Computed values

| Compound | Symmetry | Functional | States at the Fermi level [per eV per atom] |
|---|---|---|---|
| RbTa2Se4 | C2/m | r2SCAN+rVV10 | 0.26 |
| Y2FeAl8 | P4/mmm | r2SCAN | 0.29 |
| RuYZn | Pnma | r2SCAN | 0.55 |
| Ge4Sc2V3 | Pnma | r2SCAN | 0.37 |
| Ca2Cu7Ga3 | P2/m | r2SCAN | 0.43 |
| ordered Hf0.75Zr0.25 | P63/mmc | r2SCAN | 0.63 |
| CaIn2Te4Y | P2/m | r2SCAN+rVV10 | 0.45 |
| Er2Au2In | P4/mbm | r2SCAN | 0.55 |
| Te3Ti2 | P-1 | r2SCAN+rVV10 | 0.35 |
| Ba2GeN2 | Cmce | r2SCAN | 0.073 |
| B2Co5NiSc2 | P4/mbm | r2SCAN | 0.48 |
| Sc4PtGaO | Cmcm | r2SCAN | 0.59 |
| Ag5Au2Zn5 | C2/m | r2SCAN | 0.24 |
| B2Ru5Ta3 | P4/mbm | r2SCAN | 0.12 |
| BaCu2In3 | P6/mmm | r2SCAN | 0.35 |
| La2RhPdGe4 | Amm2 | r2SCAN | 0.50 |
| AgRh4Zn5 | P4/mmm | r2SCAN | 0.34 |
| CuNb3Rh4 | Pmma | r2SCAN | 0.62 |
| B4Ru4U | I41/acd | r2SCAN | 0.056 |
| Ni2Cu5Zn5 | C2/m | r2SCAN | 0.39 |
| CeNiSn | Pnma | r2SCAN | 1.05 |
| AgK2S8Sn3 | R3m | r2SCAN+rVV10 | 0.14 |
| FeNi2Pt3 | Cmmm | r2SCAN | 0.74 |
| Al3Rh2V | P4/mmm | r2SCAN | 0.50 |